First-principles data

Q: What does r²SCAN+rVV10 with HSE06 band edges give for the Nb2CS2/monolayer BiOBr junction (remark: this method failed a lab check: a barrier's change between two contacts, against spectra)?
A: The n-type Schottky barrier is 0.832 eV and the p-type Schottky barrier is 2.28 eV.

Task: estimate the r²SCAN+rVV10 result for GaP(110) [F-43m] on a Sb2Te3(0001) [R-3m] substrate.
Answer: interface separation energy 0.297 J/m^2, shortest nearest-neighbour distance across the interface 3.32 angstrom and interfacial dipole 0.285 eV

Task: estimate the r²SCAN+rVV10 result for Fm-3m TiN(100) on P63mc InN(11-20) (remark: this method failed a lab check: work of separation).
Answer: interface separation energy 2.12 J/m^2

Task: estimate the r²SCAN+rVV10 result for ZnF2(101) [P4_2/mnm] on a TiO2(101) [P4_2/mnm] substrate, fit 2.
Answer: interface separation energy 2.19 J/m^2, shortest nearest-neighbour distance across the interface 2.02 angstrom and interfacial dipole 0.908 eV